Computed values

[HSE06 on r²SCAN geometries] heavily Be-doped InAlP₂ (P-4m2) with 6.25% substitution on the In sublattice (6.8×10²⁰ cm⁻³), ordered alloy supercell, periodic charge-neutral doping, pristine r2SCAN lattice constants, SOC not included (remark: not checked against measurements): p/N_A = 1, calculated host E_g without dopants = 2.267 eV
[TASK on r²SCAN geometries] vanadium-doped SiGe (F-43m) with a dopant concentration of 7.3×10²⁰ atoms/cm³ (3.12% of the germanium replaced), ordered alloy supercell, periodic charge-neutral doping, pristine r2SCAN lattice constants, SOC not included (remark: not checked against measurements): p/N_A = 1
[TASK on r²SCAN geometries] Be-substituted BAs (F-43m, B-site dopant fraction 6.25%, dopant concentration 2.3×10²¹ cm⁻³), neutral dopants in a periodic supercell, undoped r2SCAN lattice parameters, without SOC (remark: not checked against measurements): p/N_A = 1
[r²SCAN on r²SCAN+rVV10 geometries] 2H-MoSe2 (P63/mmc) with V on 4.17% of the Mo sites (6.7×10²⁰ cm⁻³), bulk layered crystal, periodic array of neutral dopants, at the undoped r2SCAN+rVV10 lattice, no spin-orbit coupling (remark: not checked against measurements): p/N_A = 1
[r2SCAN meta-GGA] heavily Zn-doped GaAlAs₂ (P-4m2) with 6.25% substitution on the Al sublattice (6.8×10²⁰ cm⁻³), ordered alloy supercell, periodic charge-neutral doping, pristine r2SCAN lattice constants, SOC not included (remark: not checked against measurements): p/N_A = 1
[r2SCAN meta-GGA] 0.781 at.% Be-substituted Si (Fd-3m, impurity density 3.9×10²⁰ cm⁻³), neutral dopants in a periodic supercell, undoped r2SCAN lattice parameters, without SOC (remark: not checked against measurements): p/N_A = 2
[HSE06 on r²SCAN geometries] Si-substituted AlAs (F-43m, As-site dopant fraction 6.25%, dopant concentration 1.4×10²¹ cm⁻³), neutral dopants in a periodic supercell, undoped r2SCAN lattice parameters, without SOC (remark: not checked against measurements): p/N_A = 1, calculated host E_g without dopants = 2.085 eV
[LAK on r²SCAN geometries] heavily doped ZnTe (F-43m) with 1.56% substitution of Zn by Li ([Li] = 2.8×10²⁰ cm⁻³), neutral dopants in a periodic supercell, lattice constants fixed at the undoped r2SCAN+rVV10 values, without SOC (remark: not checked against measurements): p/N_A = 1
[LAK on r²SCAN geometries] ZnTe (F-43m) with Na on 1.56% of the Zn sites (2.8×10²⁰ cm⁻³), periodic array of neutral dopants, at the undoped r2SCAN+rVV10 lattice, no spin-orbit coupling (remark: not checked against measurements): p/N_A = 1
[r2SCAN meta-GGA] Si-substituted GaP (F-43m, P-site dopant fraction 6.25%, dopant concentration 1.5×10²¹ cm⁻³), neutral dopants in a periodic supercell, undoped r2SCAN lattice parameters, without SOC (remark: not checked against measurements): p/N_A = 1
[TASK on r²SCAN geometries] heavily doped InAs (F-43m) with 1.56% substitution of In by Hg ([Hg] = 2.8×10²⁰ cm⁻³), neutral dopants in a periodic supercell, lattice constants fixed at the undoped r2SCAN+rVV10 values, without SOC (remark: not checked against measurements): p/N_A = 1
[TASK on r²SCAN geometries] heavily doped AlAs (F-43m) with 1.56% substitution of Al by Be ([Be] = 3.4×10²⁰ cm⁻³), neutral dopants in a periodic supercell, undoped r2SCAN lattice parameters, without SOC (remark: not checked against measurements): p/N_A = 1
[LAK on r²SCAN geometries] Ge-substituted AlSb (F-43m, Sb-site dopant fraction 6.25%, dopant concentration 1.1×10²¹ cm⁻³), neutral dopants in a periodic supercell, lattice constants fixed at the undoped r2SCAN+rVV10 values, without SOC (remark: not checked against measurements): p/N_A = 1